DFT results

Formula	Symmetry	Functional	Shear modulus μ [GPa]	E [GPa]
SrLaNiRuO6	Pc	DFT-r2SCAN	71	186